Within linear response in PBEsol, Tc6RuRh in P-6m2 is found to have an electron-phonon coupling strength of 0.67.

Within linear response in PBEsol, BaMg in Pm-3m is found to have an electron-phonon coupling strength of 0.38.

Zr6PbBi in Pm-3 was studied in linear response in PBEsol, where its electron-phonon coupling strength equals 1.26.

Within linear response in PBEsol, CaCoGe2 in Cmcm is found to have an electron-phonon coupling strength of 0.65.

LiMg2Tl in Fm-3m was studied in linear response in PBEsol, where its electron-phonon coupling strength equals 0.55.

Y5GaAl2Si7 in P-6m2 was studied in linear response in r²SCAN, where its electron-phonon coupling strength equals 0.71.

Within linear response in PBEsol, A15 Mo3Si in Pm-3n is found to have an electron-phonon coupling strength of 0.41.

Within linear response in r²SCAN, Pb4AsSe3 in R-3m is found to have an electron-phonon coupling strength of 0.97.

Within linear response in r²SCAN, Li2PdSi2 in I41/amd is found to have an electron-phonon coupling strength of 0.46.

C49 HfSi2 was studied in linear response in PBEsol, where its electron-phonon coupling strength equals 0.22.

Within linear response in PBEsol, TiSnTe in P4/nmm is found to have an electron-phonon coupling strength of 0.15.

Within linear response in PBEsol, AcTc4Ge2 in Cmmm is found to have an electron-phonon coupling strength of 0.47.

Within linear response in PBEsol, Ru2BeAl in Fm-3m is found to have an electron-phonon coupling strength of 1.19.

Within linear response in PBEsol, cubic Laves phase LuAl2 is found to have an electron-phonon coupling strength of 0.37.

Within linear response in r²SCAN, Li2TlIn in Fm-3m is found to have an electron-phonon coupling strength of 0.81.

Within linear response in PBEsol, TcSn2 in I4/m is found to have an electron-phonon coupling strength of 0.35.

Within linear response in PBEsol, Ca2Ge2Bi in P4/mbm is found to have an electron-phonon coupling strength of 0.30.

Within linear response in PBEsol, D022 HfAl3 is found to have an electron-phonon coupling strength of 0.20.

LiNbRu2 in Fm-3m was studied in linear response in PBEsol, where its electron-phonon coupling strength equals 0.82.

Within linear response in PBEsol, Hf2NbIn in P4/mmm is found to have an electron-phonon coupling strength of 0.72.

Within linear response in PBEsol, CaNiAsH2 in P-6m2 is found to have an electron-phonon coupling strength of 0.37.

C14 Laves phase KNa2 was studied in linear response in PBEsol, where its electron-phonon coupling strength equals 0.18.

tetragonal GeAs was studied in linear response in PBEsol, where its electron-phonon coupling strength equals 0.47.

Within linear response in r²SCAN, SrRhH3 in Pm-3m is found to have an electron-phonon coupling strength of 0.22.

Within linear response in PBEsol, C14 Laves phase KAu2 in P63/mmc is found to have an electron-phonon coupling strength of 0.31.

Within linear response in PBEsol, LiSn3 in Pm-3m is found to have an electron-phonon coupling strength of 1.04.

Within linear response in PBEsol, PdSbSe in P213 is found to have an electron-phonon coupling strength of 0.38.

Within linear response in PBEsol, IrBe2 in I4/mmm is found to have an electron-phonon coupling strength of 0.37.

Within linear response in PBEsol, Ac2PBr in R-3m is found to have an electron-phonon coupling strength of 0.25.

cubic SnP was studied in linear response in r²SCAN, where its electron-phonon coupling strength equals 0.56.

TcBe2 in Fd-3m was studied in linear response in PBEsol, where its electron-phonon coupling strength equals 0.45.

Cu3Au-type NaPb3 was studied in linear response in PBEsol, where its electron-phonon coupling strength equals 1.01.